Simulation summary

| Compound | Symmetry | Method | Result | experiment |
|---|---|---|---|---|
| thallium silver scandium chloride (Tl$_2$AgScCl$_6$) | #12 | HSE06 | computed smallest direct band-gap energy E$_g$,dir 4.59 eV | - |
| rubidium rhodium tantalum oxide (RbRh$_2$TaO$_6$) | #148 | r²SCAN | ΔE$_f$ -1.81 eV per atom | - |
| yttrium tin tantalum oxide (YSn$_2$TaO$_6$) | #225 | HSE06 | computed electronic band gap 2.64 eV | - |
| Zn3TeO6 | R3 | a calculation of effective masses (r²SCAN on HSE06's structure, without spin-orbit coupling) | minimum eigenvalue of the hole effective-mass tensor 2.91 m0; highest hole effective mass in any crystal direction 7.17 m0; energy separation to the next band at the valence band maximum 0.10 eV; minimum vertical separation between the two lowest conduction bands near the CBM (r2SCAN) 4.28 eV; smallest energy separation to the next band among states near the valence band maximum 0.00 eV | - |
| Ga(NH$_3$)$_2$F$_3$ | #12 | optB86b-vdW | ΔE$_f$ -1.23 eV per atom | - |
| Li-Ca-La-Ir compound LiCaLaIr$_3$ | #160 | anisotropic Eliashberg theory in PBEsol | superconducting critical temperature T$_c$ (anisotropic Migdal–Eliashberg) 3.8 K | - |
| lithium rhodium sulfide (LiRhS$_2$) | #164 | r²SCAN | ratio of maximum to minimum directional lattice thermal conductivity at room temperature from the Boltzmann transport equation with the r2SCAN functional 8.11; r2SCAN BTE phonon thermal conductivity κ$_{ph}$ in the direction of poorest heat conduction at room temperature 1.81 W/m·K; mean relative spectral width of the phonon modes at room temperature from Boltzmann transport theory at the r²SCAN level 2.3 %; max. principal κ$_L$ (300 K, BTE, r2SCAN) 14.65 W/m·K; r2SCAN BTE mean free path Λ$_{50}$ at 50% thermal conductivity accumulation at room temperature 27.0 nm; average lattice thermal conductivity κ$_L$ at room temperature without isotope scattering (Boltzmann transport equation, r2SCAN) 10.48 W/m·K | - |
| Pr-Mg-Au-Hg compound Pr$_2$MgAu$_4$Hg$_2$ | #166 | r²SCAN | atomic volume 22.8 A^3/atom | - |
| copper zinc phosphide (CuZnP) | #216 | HSE06 | computed electronic band gap 0.71 eV | - |
| HgPtS2 | C2/m | r²SCAN+rVV10 | atomic volume 21.4 A^3/atom | - |
| scheelite-type CaWO$_4$ | - | r²SCAN | theoretical density 6.14 g cm⁻³; signed distance to the hull of all other phases (positive above) -135 meV atom⁻¹; atomization energy per atom 6.44 eV per atom | density = 6.06 g/cm³ (scheelite, 298 K) |
| sodium bismuth sulfide (NaBiS$_2$) | #141 | r²SCAN+rVV10 | magnetic moment per atom 0.00 Bohr magnetons per atom | - |